Compound  Case  Functional  Remark  Result
clean (010)-oriented NiSi surface (Pnma convention, b shorter than a and c)  Cl atom (bonded to Ta; Cl-Ta 2.27 Å) of intact adsorbed TaCl5, areal coverage of 0.89 per square nanometer  RPBE ΔSCF on r2SCAN+rVV10 geometries  its lab check passed, but had no case like this; the thin slab distorts; the surface is metastable, as it has a lower form; at best metastable, as a reacted form is lower  core-level Cl 2p3/2 binding energy (from the Fermi level, calibrated to one measured line) 198.94 eV
reconstructed clean β-Ga2O3(010) surface after adsorption of 10.2 H/nm²  surface unit cell of 1.37 nm²  rev-vdW-DF2//r2SCAN+rVV10  a rebuilt layer, which a real surface needn't reach  shift of the vacuum level from the unmodified surface (against the potential deep in the slab) -1.56 eV
free-standing (01-11) film of 2 cation layers cut from hexagonal (P-3m1) La2O3  clean slab, indexed to a 3.9 × 3.9 × 6.1 Å bulk cell  r2SCAN+rVV10  not checked against measurements  mean cation Bader charge in cation layer 1 (counted from the surface, mean of both faces) 2.07 e
gaseous hydridodimethylaluminium (AlHMe2)  C atom (bonded to 3 H and Al; one of 2 alike), in the isolated-molecule limit  PBEsol ΔSCF on r2SCAN+rVV10 geometries  its lab check passed, but lacked some of these elements  core-level C 1s binding energy (from the vacuum level, calibrated to one measured line) 289.75 eV; core-level C 1s binding-energy shift (relative to C bonded to 4 H in gaseous CH4) -1.09 eV
transition state of the gas-phase silylation Rh(C2H4)2Cp + SiH4 → Rh(C2H4)2(SiH3) + CpH  step 1 of the 2-step singlet mechanism  ωB97X-D3(BJ)  -  magnitude of the imaginary frequency 134 cm-1; Rh-H distance (additional bond between the two reactants) 2.07 Å; Rh-H Mayer bond order (additional bond between the two reactants) 0.14; total Hirshfeld charge on the first reactant's atoms 0.06 e
α-cristobalite SiO2 (101) with silanol number αOH = 4.9 nm⁻² (single silanols)  C atom (in C3H9O3Si; bonded to 3 H and O) of the adsorbed product of the step O-SiMe3* + O3 → O-SiMe2(OOOMe)* (earlier: SiMe3(NMe2) binds at O-H and loses NMe2 as HNMe2), areal coverage of 0.61 per square nanometer  r2SCAN ΔSCF on r2SCAN+rVV10 geometries  not checked against measurements; the product may have lower forms  core-level C 1s binding-energy shift (relative to C bonded to 3 H and Si in gaseous SiMe3(NMe2)) 2.81 eV; initial-state part of the C 1s shift (relative to C bonded to 3 H and Si in gaseous SiMe3(NMe2)) 3.06 eV; final-state (screening) part of the C 1s shift (relative to C bonded to 3 H and Si in gaseous SiMe3(NMe2)) -0.25 eV
amorphous In-Ga-Zn oxide (In:Ga:Zn = 3:1:1)  O atom (neighbours Zn at 1.92 Å (which has 4 O), Zn at 1.94 Å (4 O), Zn at 1.96 Å (4 O), In at 2.17 Å (6 O); 2.98 Å from the defect) at an O vacancy (charge 0; the missing O was bonded to 2 In and 2 Zn; nearest metals In at 1.7 Å, Zn at 2.1 Å, In at 2.2 Å, Zn at 2.6 Å and Ga at 3.2 Å)  r2SCAN  not checked against measurements; a learned potential made the glass; with the core hole its sign may differ  initial-state O 1s binding-energy shift (relative to its element's mean in the defect-free film) 0.21 eV; initial-state O 1s binding-energy shift (relative to the same atom without the defect) 0.32 eV
the gas-phase dissociative electron attachment e⁻ + IrH2F2 → IrH2F⁻ + F  -  CCSD(T)//ωB97X-D3(BJ)  not checked against measurements  thermochemical threshold energy at 0 K 1.74 eV
gas-phase reaction Al(iPr-amd)I2 → Al(CH3CH(CH3)NC(CH3)NCHCH3)I2 + CH3  iPr-amd: N,N'-diisopropylacetamidinate  RPBE//PBE0-D3(BJ)  not checked against measurements  reaction enthalpy at 298 K 264.3 kJ/mol
the gas-phase dissociative ionization e⁻ + Rh(CO)(PF3) → Rh(PF3)⁺ + CO + 2 e⁻  -  PBE0-D3(BJ)//ωB97X-D3(BJ)  not checked against measurements  thermochemical threshold energy at 0 K 9.36 eV
bare W(110)  reaction [C5H14NSi]* + HfCp2Me2 → Me* + [C5H14NSi]Hf(C5H5)2Me* (HfCp2Me2 = bis(cyclopentadienyl)dimethylhafnium) at a full inhibitor layer of (dimethylamino)trimethylsilane (bound by SiMe3(NMe2) → SiC5H14N* + ½ H2; 2.0 per nm²), 1.48 nm² cell  optB88-vdW//r2SCAN+rVV10  not checked against measurements; from a constrained structure, not a true saddle  transition-state energy (relative to the separated reactants) 1.34 eV; activation barrier (from the adsorbed state) 2.15 eV
gas-phase ligand-exchange reaction WOCl4 + Al(C2H5)3 → WO(C2H5)Cl3 + Al(C2H5)2Cl  -  ωB97M-V//ωB97X-D3(BJ)  not checked against measurements  activation enthalpy at 298 K (from separated reactants, singlet path) -26.2 kJ/mol
Fe in place of Ti paired with a vacancy of O at the head-to-tail 90° domain wall on (101) in tetragonal PbTiO3  charge +1, defect at (0.5, 0.5, 0.5) and (0.5, 0, 0.5) of the non-polar parent's cell, one defect per 89 Å² of wall  LDA on r2SCAN+rVV10 geometries  not checked against measurements; the periodic cell distorts the wall's potential step; uncorrected for its images' field, which can attract the wall  binding energy to the wall (positive if they attract) 0.331 eV; size of its energy difference between the two domains 0.020 eV
layered hexagonal (held flat) Ga0.75Sc0.25N with Lu on 16.7% of the cation sites  stress-free, one quasi-random Ga28Sc12Lu8N48 cell  LDA  not checked against measurements  lattice constant a 3.484 Å; lattice constant c 4.538 Å
AlMe2(OiPr) adsorbed on Si(100)-(2×1), with one Cl on each dimer atom  molecular adsorption, coverage 0.85 nm⁻²  r2SCAN+rVV10  not checked against measurements; counts from the monomer, though the vapour can be largely dimers; at best metastable, as a reacted form is lower in r2SCAN+rVV10  adsorption energy (negative if bound) -0.48 eV
Rh (fcc) sigma-3 (112)[1-10] symmetric tilt grain boundary containing Cl  1 solute atom per 0.71 nm²  r2SCAN  this method missed its lab check  segregation energy from a substitutional site in bulk Rh (negative if bound) (most stable site) -1.16 eV